Simulation summary

Calculations on Ga3AlAs3Sb (space group P3m1) with GFN1-xTB (tight binding) yield a bulk modulus of 59 GPa.

Calculations on rock-salt scandium mononitride (space group Fm-3m) with GGA-PBE yield an electronic DOS in a window of about ±0.2 eV centered on the Fermi energy of 0.022 states/eV per atom, a Hill-averaged shear modulus GH of 155.8 GPa, an E_Hill of 370.9 GPa, an elastic stiffness constant C11 of 389.3 GPa, an elastic stiffness constant C12 of 104.9 GPa and an elastic stiffness constant C44 of 165.6 GPa.